{"formula": "C3OTi4", "sg": "R-3m, no. 166", "xc": "r2SCAN", "E_ads(H) − E_ads(N) (r2SCAN) [eV]": 0.516}